First-principles data

formula & symmetry & functional & magnetic moment per atom [μ_B/atom] \\
\hline
Ba2CrRuO6 & P-3m1 & r2SCAN+U & 0.00 \\
orthorhombic VOBr2 & Imm2, no. 44 & HSE06+D3 & 0.00 \\